Computed values

1. dissociation step *Al(CH3)2Cl → *Al(CH3)Cl + *CH3 on the (321) facet of Mo: harmonic transition-state theory on r²SCAN+rVV10//rev-vdW-DF2 (remark: the same calculation in rev-vdW-DF2 missed its lab check on barriers; a lower path, on which other bonds change too, may exist; it probably has a faster way to split; further bonds break past the saddle) log10(k1/s⁻¹), forward step, T = 200 °C 9.8, log10(k1/s⁻¹), forward step, T = 300 °C 10.3, log10(k1/s⁻¹), forward step, T = 400 °C 10.7, 300 °C reverse rate constant per site at unit coverages, log10(k/s⁻¹) 4.0, common logarithm of the reaction probability per molecule striking the surface from the gas at 300 °C 0.0
2. substitutional S on the Al site at the Σ3 (112)[1-10] symmetric tilt grain boundary of CsCl-type RhAl, 1 solute atom per 0.87 nm²: RPBE (remark: not checked against measurements) Rice-Wang embrittlement energy per solute atom, signed negative for embrittlers and positive for cohesion enhancers, solute at its lowest-energy site on either fracture surface -2.27 eV
3. geminal-silanol-terminated α-quartz SiO2(0001) (9.7 OH nm⁻²), etch step (*O)2SiF2 + MeOH(g) → (*O)SiF2(OCH3) + *OH (MeOH breaking the Si-O back bond), cell area 1.44 nm²: r²SCAN+rVV10 Si-O distance at the transition state (a bond that the reaction forms) 1.76 Å, O-H distance at the transition state (a bond that the reaction forms) 1.27 Å, scissile O–H bond length in the transition structure 1.19 Å, scissile Si–O bond length in the transition structure 1.87 Å, transition-state imaginary frequency ν‡ (lower limit) 1093 cm^-1
4. dissociation of an isolated IrF(CO) molecule into Ir(CO) and F⁻ upon capture of a free electron: B2GP-PLYP-D3(BJ)//ωB97X-D3(BJ) (remark: not checked against measurements) thermodynamic threshold (T = 0 K) 0.67 eV
5. SiH(ads) → H(ads) + Si(ads) on NiSi(111) (Ni/Si termination): r²SCAN+rVV10//rev-vdW-DF2 (remark: the same calculation in rev-vdW-DF2 missed its lab check) transition-state energy relative to the adsorbed reactant 0.56 eV
6. monoclinic Ga2O3, interstitial Ga (Ga_i), total magnetization (μB): 0 for q = +3, 1 for q = +2: HISS (remark: one charge is never the lowest (negative U); the host also self-traps holes; from an extrapolated curve; such barriers missed their lab check, and real ones can be far lower) Marcus hole-capture barrier, q = +2 1.07 eV
7. amorphous ternary oxide containing indium and zinc in a mole ratio of 5 to 1, In atom (bonded to 6 O at 2.07 to 2.58 Å), pristine structure from quench run 2: LAK on r²SCAN geometries (remark: such values missed their lab check, which had only other elements; a learned potential made the glass) ¹¹⁵In quadrupolar coupling constant C_Q 289 MHz
8. N dangling bond (back-bonded to two Si atoms) with added F near the Si4O5N2/Si(001) interface, 3.7 angstroms inside the Si4O5N2 (amorphous) from interface 2: r²SCAN (remark: one site in one model; shallow levels aren't counted; a lower structure may be missing) defect charge stable across the Si bandgap 0.00 e